According to r2SCAN, scandium tungsten carbide (Sc3WC3) (Cmcm) has a shortest W–C bond length of 1.92 angstrom and a shortest Sc–C bond length of 2.29 angstrom.
At the r2SCAN level, Y7CoS5 (Cmcm) shows a density of electronic states at εF of 0.40 per eV per atom.
According to r2SCAN, Y2Rh2Cu (Immm) has a Fermi-level DOS projected onto Y 4d orbitals (per eV per Y atom) of 0.52, a Fermi-level DOS projected onto Rh 4d orbitals (per eV per Rh atom) of 0.35 and a Fermi-level DOS projected onto Cu 3d orbitals (per eV per Cu atom) of 0.17.
According to r2SCAN, the Sc-Pt-Zn compound Sc3Pt2Zn (P-3m1) has an interband imaginary permittivity ε″ at 0.5 eV of 114, an interband imaginary permittivity ε″ at 0.75 eV of 50, an interband imaginary permittivity ε″ at 1 eV of 23, an interband imaginary permittivity ε″ at 1.25 eV of 13, an interband imaginary permittivity ε″ at 1.5 eV of 9.1 and an interband imaginary permittivity ε″ at 2 eV of 6.1.